Formula; Symmetry; System; Theory; Intragranular κ_lat along the a axis (grain size 100 nm) [W/mK]; Phonon thermal conductivity in the b direction inside one 100 nm grain [W/mK]; Lattice contribution to the thermal conductivity along c within one grain of size 100 nm [W/mK]
Co2TeO6; P42/mnm, no. 136; at 600 K; r²SCAN+U; 10; 10; 15